## single aluminum atom on the (110) face of tantalum
r²SCAN+rVV10 results
distance to the nearest Ta atom (at its lowest site): 2.62 Å
height above the clean surface's outermost atom (at its lowest site): 1.88 Å
Bader charge (at its lowest site): 0.15 e
magnitude of its Hirshfeld spin moment (at its lowest site): 0.00 μB